Simulation summary

| crystal | theory | remark | result |
|---|---|---|---|
| LaOs2 on CdTe(001) | r²SCAN | - | specific interfacial energy -0.74 J/m^2 |
| amorphous Y1O1.29N0.14 on 4H-SiC | r²SCAN | a learned potential made the glass | dielectric layer mass density 4.941 g/cc; insulator's high-frequency relative permittivity ε_∞ 4.064 |
| CuPd(110)–LaGaO₃(010) interface | r2SCAN+rVV10 | - | vertical distance across the interface 1.62 Å |
| hexagonal YSi₂(101̄1) on cubic Nb₃Sn(100) | r2SCAN+rVV10 | - | W_sep 3.17 J/m^2; smallest cross-interface atomic separation 2.48 Å; Φ(film) − Φ(substrate) 0.48 eV |
| SiO₂/AuCr interface | r2SCAN with HSE06 band edges | a learned potential made the glass; doubtful | hole injection barrier 4.911 eV |
| rhombohedral MgTiO₃(0001)/SiO₂(101) (I4̄2d) junction | r2SCAN+rVV10 with HSE06 band edges | - | hole barrier from the film into the substrate 1.95 eV; electron barrier from the substrate into the film -0.61 eV |
| MgGa₂/AlGaN₂(0001) Schottky contact | r²SCAN | - | specific interfacial energy 0.94 J/m^2 |
| rhombohedral Bi₄Te₃(101̄4) on cubic ZnTe(111)B | r2SCAN+rVV10 | - | W_sep 0.56 J/m^2; smallest cross-interface atomic separation 2.69 Å; interface dipole -1.22 eV |
| Pnma Ni2Si(100) on F-43m BAs(110) | r2SCAN+rVV10 with HSE06 band edges | this method failed a lab check: a barrier's change between two metals on one substrate | electron injection barrier 1.34 eV; hole injection barrier 0.41 eV |
| Fm-3m HfB12(110) on Pm-3m BaZrO3(110) | r2SCAN+rVV10 | - | smallest cross-interface atomic separation 1.39 Å; interface dipole 1.48 eV |
| TaN₀.₄₅O₁.₈₂/Ge interface | r²SCAN | a learned potential made the glass; this method failed its lab check | dielectric layer mass density 7.367 g/cc; insulator's high-frequency relative permittivity ε_∞ 4.704 |
| La(001)–GaN(112̄0) interface | r2SCAN+rVV10 | this method failed its lab check | W_sep 2.85 J/m^2; work of adhesion W_ad (at most 2γ_metal) 1.68 J/m^2; wetting angle 0 ° |